First-principles data

According to DFT-PBEsol, a (100)-oriented surface of orthorhombic SrTeO4 (strontium tellurate) (#60) (thickness t = 8.4 Å) has a surface energy of 0.88 J/m².
According to DFT-HSE06, a neutral missing In atom (site 2 of 6) in triclinic Al2In6P5As3 (#1) (supercell of 32 atoms) (remark: doubtful) has a net spin moment of the cell of 0.500 μB and a largest spin moment on one atom of 0.306 μB.
At the HISS level, the orthorhombic In3As2Sb (110) surface (#36) (thickness t = 4.3 Å) shows an ionization energy of 5.79 eV.
At the DFT-r2SCAN level, neutral antisite Sb on the Ag sublattice in monoclinic Ag2KCs3Sb2 (#6) (32-atom host supercell, chemical potentials taken from the elemental phases) shows a formation energy of 0.20 eV.
At the DFT-PBEsol level, the trigonal Cu2NaKTe2 (11-20) surface (#164) (thickness t = 4.4 Å) shows an electron affinity of 2.15 eV.
According to PET-OMat-S (machine-learned potential), Ta replacing Hf (site 1 of 3) in trigonal Ti2Hf3Se9Te (#156) (1 out of 9) (remark: doubtful: it includes the strain energy of another functional's geometry) has a substitution energy of 1.85 eV.
At the HSE12 level, CsSr2SbO5 (Immm) shows an onset of strong absorption (10 per μm) of 5.936 eV, a reflectance at 589 nm of 8.544 %, a refractive index at 589 nm of 1.826, an extinction coefficient at 589 nm of 0.000, a refractive index at 193 nm of 2.216 and an extinction coefficient at 193 nm of 0.425.
According to rVV10, a sheet of BiSb5SeTe8 (Cm) (1 layer) has an electron effective mass of 0.10 electron masses.
According to DFT-PBEsol, triclinic Ru3TiSc2Li2O12 (#1) (remark: doubtful: the cell and its end members may not have kept one structure) has an energy of mixing from LiScTi2O6 and LiScRu2O6 in the Pmc21 structure of 16.49 meV/atom.
At the DFT-HSE06 level, Zn replacing Al in orthorhombic AlGaInSb3 (#38) (1 out of 4) shows a density of states within about 0.4 eV of the Fermi level of 0.282 states/eV per atom.
According to WC, the orthorhombic CdNaAs (001) surface (#62) (thickness t = 8.0 Å) has an electron affinity of 2.77 eV.
According to DFT-PBEsol, the tetragonal AlGaIn2Te4 (100) surface (#121) (thickness t = 16.6 Å) (remark: doubtful: the cells may differ in a second way, such as a distortion that only some of them made, so their differences needn't come from the stated change) has an electron affinity of 4.65 eV.
According to optB88-vdW, L12 Pt3Ti has a density of states within about 0.4 eV of the Fermi level of 0.831 states/eV per atom.
At the DFT-PBEsol level, Hg replacing Na (site 3 of 3) in rhombohedral InNa3Cl6 (#146) (1 out of 9) shows a substitution energy of 3.65 eV.
According to DFT-r2SCAN, a neutral Sr-on-Cu antisite (site 2 of 2) in SrCu3O4 (Cmmm) (32-atom cell, from the pure elements) (remark: doubtful) has a formation energy of -3.48 eV.
At the DFT-r2SCAN level, the orthorhombic Zn3Pd8P2 (110) surface (#65) (thickness t = 13.0 Å) shows a surface energy of 1.02 J/m².